First-principles data

| Formula | Symmetry | System | Method | Mean distance to the nearest neighbour [Å] | Distance between the film's outermost nuclei [Å] | Shortest distance between two atoms [Å] |
|---|---|---|---|---|---|---|
| TaVO5 | P21/m | (010) surface, 3.7 Å film | DFT-r2SCAN | 1.749 | 2.190 | 1.609 |